Computed values

PBEsol predicts that CdK2GeS4 (I-42m) has a hole mass (harmonic mean over directions) of 0.852 m_e. PBEsol predicts that BaTeI (Immm) has a hole mass (harmonic mean over directions) of 1.247 m_e. r2SCAN+rVV10 predicts that a sheet of MoWTe4 (Cmm2) (thickness of 2 layers) has a hole mass (harmonic mean over directions) of 0.495 m_e. mBEEF gives Ba6Mg6AsP5H6 (P31m) a hole mass (harmonic mean over directions) of 0.713 m_e and an energy of mixing from BaMgAsH and BaMgPH in the P3m1 structure of 0.359 meV/atom. r2SCAN predicts that RaLi2GeTe2Se2 (Fmm2) has a hole mass (harmonic mean over directions) of 0.793 m_e and an energy of mixing from Li2RaGeSe4 and Li2RaGeTe4 in the I-42m structure of 14.53 meV/atom. HSE06 predicts that Zn3MgS2Se2 (Pm) has a hole mass (harmonic mean over directions) of 0.492 m_e. LDA predicts that W2SeTe3 (Pmc21) has a hole mass (harmonic mean over directions) of 1.308 m_e. r2SCAN predicts that MoKCs2Br3Cl3 (Fmm2) (remark: doubtful) has a hole mass (harmonic mean over directions) of 3.259 m_e.